formula  symmetry  system  functional  remark  result
Ag5AuF4  Cm, no. 8  -  r2SCAN  -  C44 15.0 GPa; C55 15.2 GPa; C66 1.6 GPa; C15 8.3 GPa; C25 -1.8 GPa; C35 10.7 GPa
PdSe  P42/m  -  r2SCAN  -  Δa/a_0 in percent at a ΔV/V_0 of 1% 0.36; Δc/c (%) per 1% ΔV/V 0.28
CoNi5  Cmmm, no. 65  -  PBEsol  -  electrical resistivity along the a axis at 300 K 1.9 μΩ-cm; electrical resistivity along the b axis at 300 K 1.9 μΩ-cm; c-axis resistivity at 300 K 1.9 μΩ-cm
LuIr2  Fd-3m  -  r2SCAN  -  rms Fermi velocity √⟨v_F²⟩ 0.29 ×10⁶ m/s; logarithmic average phonon frequency ω_log 10 meV; Allen–Dynes root-mean-square phonon frequency ω_2 12 meV; Eliashberg function moment 2∫ω α²F(ω) dω 62 meV²; energy below which phonons contribute 50% of the EPC constant λ 10 meV; high-energy cut-off of the phonon spectrum 29 meV
ilmenite-type ZnSnO3  R-3, no. 148  electron transport  r2SCAN+SOC  -  Seebeck coefficient α for a doping density of 1e+18/cm³ at 900 K -448 μV K⁻¹; Seebeck coefficient α for a doping density of 1e+19/cm³ at 900 K -254 μV K⁻¹; Seebeck coefficient α for a doping density of 1e+20/cm³ at 900 K -96 μV K⁻¹
BaMn2V2O8  I41/acd, no. 142  -  r2SCAN+U  -  energy above the convex hull 0.0 meV per atom; density ρ 4.60 g/cm^3
PtGe2Te2Se2  C2/m, no. 12  electron transport  r2SCAN+SOC  The undoped crystal's own electrons and holes change the coefficient by 10 μV/K or more up to 10¹⁸ per cm³ at 300 K, up to 10¹⁹ at 600 K and up to 10²⁰ at 900 K, and the second set's often at heavier doping and lower temperature too. Those values hang on the gap, and on giving electrons and holes the same relaxation time. r2SCAN usually makes a gap too narrow. HSE06 gives these bands a gap of 0.40 eV  Seebeck coefficient α for a doping density of 1e+18/cm³ at 900 K -29 μV K⁻¹; Seebeck coefficient α for a doping density of 1e+19/cm³ at 900 K -62 μV K⁻¹; Seebeck coefficient α for a doping density of 1e+20/cm³ at 900 K -201 μV K⁻¹; Seebeck coefficient α for a doping density of 1e+21/cm³ at 900 K -116 μV K⁻¹
Ca2B2O5  P21/c, no. 14  holes  HSE06+SOC  -  Seebeck coefficient α for a doping density of 1e+18/cm³ at 600 K 750 μV K⁻¹; Seebeck coefficient α for a doping density of 1e+19/cm³ at 600 K 552 μV K⁻¹; Seebeck coefficient α for a doping density of 1e+20/cm³ at 600 K 353 μV K⁻¹; Seebeck coefficient α for a doping density of 1e+21/cm³ at 600 K 147 μV K⁻¹
half-Heusler VRuSb  -  -  r2SCAN  -  c_v at 298 K 0.253 kJ/(kg K)
Cs2PtI6  Fm-3m, no. 225  -  r2SCAN and r2SCAN+rVV10  -  wavenumber of the highest-lying longitudinal polar phonon 179 cm^-1
LuAlO3  Pnma  holes  r2SCAN+SOC  The holes are so heavy that they may hop rather than move in bands, which the calculation assumes  Seebeck coefficient α for a doping density of 1e+18/cm³ at 900 K 909 μV K⁻¹; Seebeck coefficient α for a doping density of 1e+19/cm³ at 900 K 710 μV K⁻¹; Seebeck coefficient α for a doping density of 1e+20/cm³ at 900 K 512 μV K⁻¹; Seebeck coefficient α for a doping density of 1e+21/cm³ at 900 K 314 μV K⁻¹
MnRh2Te2Se2  C2/m, no. 12  600 K  r2SCAN  metallic, and in good metals electrons carry most of the heat; the lattice part leaves out scattering by electrons, so may be too high  phonon thermal conductivity (κ_ph) 1.6 W/(m·K); isotopically pure κ_ph 1.6 W/(m·K); κ_L at 100 nm grain size 1.4 W/(m·K); thermal diffusivity of the lattice 0.85 mm²/s; volumetric heat capacity at constant volume 1.89 MJ/(m³ K); heat-capacity-weighted anharmonic linewidth-to-frequency ratio in percent 4.2
orthorhombic GdScO3  -  -  PBEsol  -  wavenumber of the highest-lying longitudinal polar phonon 664 cm^-1
ZrTi2Ni2Pd2As4  Pm, no. 6  holes  r2SCAN+SOC  The undoped crystal's own electrons and holes change the coefficient by 10 μV/K or more up to 10²⁰ per cm³ at 300 K, up to 10²¹ at 600 K and up to 10²¹ at 900 K, and the second set's often at heavier doping and lower temperature too. Those values, of which some even have their sign reversed, hang on the overlap, and on giving electrons and holes the same relaxation time. r2SCAN can close a real gap. HSE06 gives these bands no gap  Seebeck coefficient α for a doping density of 1e+18/cm³ at 600 K 1 μV K⁻¹; Seebeck coefficient α for a doping density of 1e+19/cm³ at 600 K 2 μV K⁻¹; Seebeck coefficient α for a doping density of 1e+20/cm³ at 600 K 9 μV K⁻¹; Seebeck coefficient α for a doping density of 1e+21/cm³ at 600 K 45 μV K⁻¹
CaVOSe2  C2/m, no. 12  -  r2SCAN  -  rms atomic displacement of calcium per Cartesian direction at 298 K 0.095 Å; rms atomic displacement of vanadium per Cartesian direction at 298 K 0.093 Å; rms atomic displacement of oxygen per Cartesian direction at 298 K 0.086 Å; rms atomic displacement of selenium per Cartesian direction at 298 K 0.089 Å
CuAlF6  R-3  at 600 K  r2SCAN  -  median MFP of heat-carrying phonons 13 nm; v_median of heat-carrying phonons 3.7 km s⁻¹; median phonon lifetime (heat-carrying modes) 3.2 ps
BaAl4O7  C2/c, no. 15  electron transport  r2SCAN+SOC  -  Seebeck coefficient α for a doping density of 1e+18/cm³ at 300 K -386 μV K⁻¹; Seebeck coefficient α for a doping density of 1e+19/cm³ at 300 K -197 μV K⁻¹; Seebeck coefficient α for a doping density of 1e+20/cm³ at 300 K -60 μV K⁻¹
YMnAlO5  Pbam, no. 55  600 K  r2SCAN+U  -  median MFP of heat-carrying phonons 30 nm; v_median of heat-carrying phonons 4.3 km s⁻¹; median phonon lifetime (heat-carrying modes) 5.9 ps
Fe2IrGa  F-43m, no. 216  -  PBEsol  -  electron-phonon coupling strength in the minority spin channel 0.33; minority-spin transport electron-phonon coupling constant 0.33
SrBiO2Cl  Cmcm, no. 63  -  r2SCAN  -  static k value 14
Fe2Pt2O7  Fd-3m, no. 227  -  r2SCAN+U  -  rms atomic displacement of iron per Cartesian direction at 298 K 0.081 Å; rms atomic displacement of platinum per Cartesian direction at 298 K 0.045 Å; rms atomic displacement of oxygen per Cartesian direction at 298 K 0.070 Å
In3GaN4  Cm  -  r2SCAN  -  Δa/a_0 in percent at a ΔV/V_0 of 1% 0.33; percent change in lattice parameter b per 1% change in volume 0.36; Δc/c (%) per 1% ΔV/V 0.32
CaMg2Sb2  P-3m1  -  HSE06+SOC  -  n_i(600 K) 5.7e+14 per cm³; n_i(900 K) 4.8e+16 per cm³
VO2  C2/m, no. 12  -  r2SCAN+U  -  vibrational free energy F_vib at T = 50 K 76 meV per atom; vibrational free energy F_vib at T = 100 K 76 meV per atom; vibrational free energy F_vib at T = 200 K 70 meV per atom; vibrational free energy F_vib at T = 298 K 57 meV per atom; vibrational free energy F_vib at T = 600 K -15 meV per atom; vibrational free energy F_vib at T = 1000 K -166 meV per atom